Ta(CH3C(CH2)CH3)Br4 adsorbed on Al-terminated Al3Ta(110); rev-vdW-DF2; shortest bond from adsorbate Ta to surface Al: 2.81 Å; shortest bond from adsorbate Ta to surface Ta: 3.00 Å; shortest bond from adsorbate Br to surface Al: 2.43 Å; shortest bond from adsorbate C to surface Al: 2.06 Å; longest Ta-Br bond length within the adsorbate: 2.79 Å; Ta-C bond length within the adsorbate: 2.40 Å